a-Si34.7Al4.7B3O11.5N46.2
functional: DFT-r2SCAN
remark: a learned potential made the glass
static dielectric constant: 8.370

a-Hf-Al-Sc-Ta-O (cation ratio Hf:Al:Sc:Ta = 58:21:13:8)
functional: DFT-r2SCAN
remark: a learned potential made the glass
static dielectric constant: 18.677

a-B20Al12.2Si11.3O28.3N28.3
functional: DFT-r2SCAN
remark: a learned potential made the glass
static dielectric constant: 6.560

a-B-Si-Al-O (cation ratio B:Si:Al = 65:24:11)
functional: DFT-r2SCAN
remark: a learned potential made the glass
static dielectric constant: 3.902

amorphous Ge38Ga27Se35
functional: DFT-r2SCAN
remark: a learned potential made the glass
static dielectric constant: 15.811

amorphous gallium-antimony-tellurium (28 at.% Ga, 32 at.% Sb and 40 at.% Te)
functional: DFT-r2SCAN
remark: a learned potential made the glass
static dielectric constant: 29.265

amorphous Al80Hf20 oxide
functional: DFT-r2SCAN
remark: a learned potential made the glass
static dielectric constant: 10.559

amorphous Al69Ba31 oxide
functional: DFT-r2SCAN
remark: a learned potential made the glass
static dielectric constant: 10.846